Ti2CuSn (space group P4/mmm); DFT-PBEsol; electronic density of states near the Fermi level (within about 0.2 eV) 1.025 states/eV per atom; Fermi-surface average of v_F 2.919 10⁵ m/s; Hill-averaged shear modulus G_H 54.91 GPa; Hill-averaged Young's modulus 144.4 GPa; c11 168.9 GPa; c12 102.3 GPa